First-principles data

compound; space group; case; method; remark; result
Al7GaN8; Cm; Ba dopant on an Al site (Ba_Al), ordered alloy, Wyckoff position 2a, coordinated by 4 N at an average distance of 1.90 Å; DFT (r2SCAN); -; Bader charge of the Ba atom in charge state -1 1.26 e
ZrO2; Pca21; Ba on Zr's site; DFT (r2SCAN); this charge state isn't settled; Bader charge of the Ba atom in charge state 0 1.56 e